First-principles data

We ran SevenNet-0+D3(BJ) (machine-learned potential) on the V_Pt^0 defect in trigonal Hf2PtS6 (space group P-3m1) (36-atom cell, from the pure elements) and found that its defect formation energy is 2.97 eV.
We ran DFT-r2SCAN on tetragonal Mg2Ru2Sn (space group P4/mbm) and found that its atomic volume is 18.2 Å³/atom.
We ran r²SCAN+D3(BJ)+SOC on trigonal InAlPSb (space group P3m1) (remark: doubtful: it includes the strain energy of another functional's geometry) and found that its E_form is -0.28 eV/atom.
When the V_Sn^0 defect in monoclinic AgSn4 (space group C2/m) (30-atom cell, Sn-rich) is calculated with DFT-HSE06 (remark: doubtful: it includes the strain energy of another functional's geometry), the defect formation energy is 0.62 eV.
When trigonal Ga2Al2NP3 (11-20) (space group P3m1) (3.7 Å film) is calculated with DFT-HSE06, the computed direct band gap is 3.300 eV.
We ran DFT-PBEsol on Pt5Ni4Cu (space group P4/mmm) and found that its electronic DOS in a window of about ±0.4 eV centered on the Fermi energy is 1.376 states/eV per atom, its spin polarisation of the electronic states near the Fermi level is -31.28 % and its maximum local spin moment is 0.739 μ_B.
We ran DFT-r2SCAN on Bi substituting for Sn in Zr6PdSn2 (space group P31m) (1 in 6) and found that its electronic DOS in a window of about ±0.4 eV centered on the Fermi energy is 0.883 states/eV per atom.
We ran SCAN+rVV10 on the V_In^0 defect in rhombohedral Hf4InTe8 (space group R-3m) (52-atom cell) and found that its electronic DOS in a window of about ±0.4 eV centered on the Fermi energy is 0.312 states/eV per atom.
We ran DFT-r2SCAN on a (101) slab of tetragonal WGe2 (tungsten digermanide) (space group I4/mmm) (9.2 Å film) and found that its E_surf is 1.54 J m-2.
We ran BLYP on monoclinic Zr4Ta2C5 (010) (space group C2/m) (9.7 Å film) and found that its electronic DOS in a window of about ±0.2 eV centered on the Fermi energy is 0.637 states/eV per atom.
When monoclinic Mn2Al3Si2 (space group Cm) is calculated with DFT-PBEsol, the magnetic moment is 0.03 μ_B/atom.
When In substituting for Pd in Zr3PtPd2Zn3 (space group P31m) (1 in 6) is calculated with LAK, the electronic DOS in a window of about ±0.4 eV centered on the Fermi energy is 0.605 states/eV per atom.
We ran DFT-PBEsol on monoclinic TiMo3W2PtAl (space group Pm) and found that its electronic DOS in a window of about ±0.4 eV centered on the Fermi energy is 0.915 states/eV per atom, its Voigt–Reuss–Hill shear modulus is 108.8 GPa, its isotropic Young's modulus in the Voigt–Reuss–Hill (VRH) scheme is 285.2 GPa, its ω_max(Γ) of the simulation cell is 345.4 cm-1, its alloy formation enthalpy from the Pmm2 parent compounds TiMo5PtAl and TiW5PtAl is 4.130 meV/atom and its polycrystalline Poisson's ratio ν (Hill average) is 0.311.
When a neutral C interstitial in Rh4PtGa5 (space group P4/mmm) (40-atom cell, from the pure elements) is calculated with DFT-PBEsol, the defect formation energy is 3.12 eV.
We ran DFT-r2SCAN on the B_S^0 defect (site 3 of 5) in triclinic Sr2B2S5 (space group P1) (36-atom cell) and found that its average outward relaxation of the first-neighbor shell around the defect is 0.046 Å and its displacement d_max of the most displaced host atom is 0.300 Å.
When Mn substituting for Si (site 2 of 3) in Nb5Si3 (space group Fmmm) (1 in 12) is calculated with DFT-r2SCAN, the unit-cell parameter a is 9.339 Å, the length of lattice vector b is 9.327 Å, the cell length c is 11.90 Å, the average nearest-neighbor distance at the 9-coordinate dopant site is 2.622 Å and the atomic volume change ΔΩ/Ω0 is 0.591 %.